First-principles data

tetragonal CsBaIr4As4 (space group P4/mmm)
functional: DFT-r2SCAN
modulus of rigidity (G): 44 GPa
Young modulus: 109 GPa

tetragonal LiPd4 (space group I4/m)
functional: DFT-r2SCAN
modulus of rigidity (G): 49 GPa
Young modulus: 133 GPa

rhombohedral Ni2Pd4Zn5Sb2 (space group R-3m)
functional: DFT-r2SCAN
modulus of rigidity (G): 28 GPa
Young modulus: 71 GPa

tetragonal Ca2Co14B (space group P42/mnm)
functional: DFT-r2SCAN
modulus of rigidity (G): 68 GPa
Young modulus: 175 GPa

triclinic Be2V2O7 (space group P-1)
functional: r2SCAN+rVV10
modulus of rigidity (G): 80 GPa
Young modulus: 197 GPa

monoclinic Sr12GeAs3N4 (space group P21/m)
functional: DFT-r2SCAN
modulus of rigidity (G): 31 GPa
Young modulus: 77 GPa

tetragonal Ba3ScRuAsO4 (space group P4/nmm)
functional: r2SCAN+rVV10
modulus of rigidity (G): 21 GPa
Young modulus: 58 GPa

Hf3AlC2 (space group P-3m1)
functional: DFT (LDA)
modulus of rigidity (G): 133 GPa
Young modulus: 321 GPa

chalcopyrite BeSiP2
functional: r2SCAN+rVV10
modulus of rigidity (G): 76 GPa
Young modulus: 183 GPa

cubic Mg30SnSe32 (space group Pm-3m)
functional: r2SCAN+rVV10
modulus of rigidity (G): 44 GPa
Young modulus: 108 GPa

TaPd5Te2 (space group I4/mmm)
functional: DFT-r2SCAN
modulus of rigidity (G): 36 GPa
Young modulus: 85 GPa

orthorhombic SrCa3O4 (space group Cmmm)
functional: DFT-r2SCAN
modulus of rigidity (G): 74 GPa
Young modulus: 181 GPa

tetragonal Sc3HfSiO4(AsO4)3 (space group P-4m2)
functional: DFT-r2SCAN
modulus of rigidity (G): 85 GPa
Young modulus: 221 GPa

Ga4GeSb2Se (space group I-42m)
functional: r2SCAN+rVV10
modulus of rigidity (G): 35 GPa
Young modulus: 87 GPa

tetragonal Ta41Sb8Se8 (space group P4/mmm)
functional: DFT-r2SCAN
modulus of rigidity (G): 26 GPa
Young modulus: 70 GPa

TlNb12WO33 (space group Pmmm)
functional: DFT-r2SCAN
modulus of rigidity (G): 35 GPa
Young modulus: 91 GPa